DFT results

Compound, Symmetry, Method, Remark, Result
Ti₅WCo₄, "P4/mmm, tetragonal", EAM (force field), -, elastic constant C44 90.26 GPa; Poisson's ratio (Hill average) 0.351; longitudinal speed of sound in a polycrystal 5.270 km/s; transverse speed of sound in a polycrystal 2.522 km/s; elastic Debye temperature 344.1 K
Co3Pt2NiSi3, P3m1, SevenNet-0 (machine-learned potential), -, elastic constant C44 40.96 GPa; Poisson's ratio (Hill average) 0.393; longitudinal speed of sound in a polycrystal 4.973 km/s; transverse speed of sound in a polycrystal 2.085 km/s; elastic Debye temperature 294.7 K
MnFe2CoNi2, P4mm, PET-OMat-S (machine-learned potential), -, elastic constant C44 133.0 GPa; Poisson's ratio (Hill average) 0.218; longitudinal speed of sound in a polycrystal 5.478 km/s; transverse speed of sound in a polycrystal 3.288 km/s; elastic Debye temperature 486.9 K
Pb₇Ga₂, "P3̄1m, trigonal", PET-MAD-S 1.6 (machine-learned potential), -, elastic constant C44 5.24 GPa; highest zone-centre vibration of the computed cell 91.76 cm⁻¹; Poisson's ratio (Hill average) 0.447; longitudinal speed of sound in a polycrystal 2.222 km/s; transverse speed of sound in a polycrystal 0.689 km/s; elastic Debye temperature 75.95 K
Hf₂ZrVN₄, "R3m, rhombohedral", PET-MAD-S 1.6 (machine-learned potential), -, elastic constant C44 174.1 GPa; Poisson's ratio (Hill average) 0.264; longitudinal speed of sound in a polycrystal 6.243 km/s; transverse speed of sound in a polycrystal 3.537 km/s; elastic Debye temperature 526.0 K
FeAuZn, "P4/nmm, tetragonal", SevenNet-l3i5 (machine-learned potential), doubtful: it relaxed to a cell whose proportions differ from the given one's by over 8%, elastic constant C44 18.06 GPa; Poisson's ratio (Hill average) 0.425; longitudinal speed of sound in a polycrystal 3.490 km/s; transverse speed of sound in a polycrystal 1.262 km/s; elastic Debye temperature 175.5 K
NbNi₂Al₅, "I4/mmm, tetragonal", MACE-MPA-0 (machine-learned potential), -, elastic constant C44 110.5 GPa; Poisson's ratio (Hill average) 0.243; longitudinal speed of sound in a polycrystal 7.270 km/s; transverse speed of sound in a polycrystal 4.237 km/s; elastic Debye temperature 582.8 K
Co₅Pd₄Ni, "P3m1, trigonal", EAM (force field), -, elastic constant C44 48.26 GPa; Poisson's ratio (Hill average) 0.354